Computed values

DD-PBE0 gives substitutional N on the O site in amorphous Ga-Zn-O (Ga:Zn = 1:2) (remark: a learned potential made the glass; not checked against measurements, and a related check on crystals missed; a single hole may be bound too weakly) a standard deviation over sites of the effective correlation energy U of 0.57 eV.

r²SCAN predicts that substitutional N on the O site in amorphous In-Ga-O (In:Ga = 1:5) (remark: a learned potential made the glass; not checked against measurements, and a related check on crystals missed; a single hole may be bound too weakly) has a standard deviation over sites of the effective correlation energy U of 0.45 eV.